DFT results

[r2SCAN] (110) cubic Hf2C surface (Fd-3m, cubic), 8.1 Å film: mean NN distance = 2.195 Å, slab thickness between the outermost nuclei = 6.388 Å, minimum distance between any two atoms = 2.147 Å
[r2SCAN] (010) orthorhombic Au5Cu surface (Cmmm, orthorhombic), 12.2 Å film: mean NN distance = 2.783 Å, slab thickness between the outermost nuclei = 9.931 Å, minimum distance between any two atoms = 2.757 Å
[r2SCAN] (001) tetragonal Pd3Cu2 surface (P4/mmm, tetragonal), 9.0 Å film: mean NN distance = 2.601 Å, slab thickness between the outermost nuclei = 6.969 Å, minimum distance between any two atoms = 2.596 Å
[HSE06+D3] triclinic HgPF6Br (P1, triclinic), freestanding sheet, 1 layer: mean NN distance = 1.809 Å, vertical distance between the top and bottom atoms = 4.659 Å, unit-cell edge length a = 4.489 Å, unit-cell parameter b = 5.357 Å
[PBEsol] (10-10) hexagonal CmCl3 surface (P63/m, hexagonal), 6.4 Å film: mean NN distance = 2.794 Å, slab thickness between the outermost nuclei = 5.251 Å, minimum distance between any two atoms = 2.763 Å
[r2SCAN] (100) tetragonal CaRh2Al2 surface (P4/mbm, tetragonal), 11.1 Å film: mean NN distance = 2.564 Å, slab thickness between the outermost nuclei = 9.370 Å, minimum distance between any two atoms = 2.427 Å
[r2SCAN] (10-11) trigonal CaZn2Bi2 surface (P-3m1, trigonal), 10.4 Å film: mean NN distance = 2.805 Å, slab thickness between the outermost nuclei = 7.989 Å, minimum distance between any two atoms = 2.669 Å
[HSE06+D3] trigonal Mg2Al2Se3Te2 (P-3m1, trigonal), freestanding sheet, 1 layer: mean NN distance = 2.514 Å, vertical distance between the top and bottom atoms = 12.89 Å, unit-cell edge length a = 4.027 Å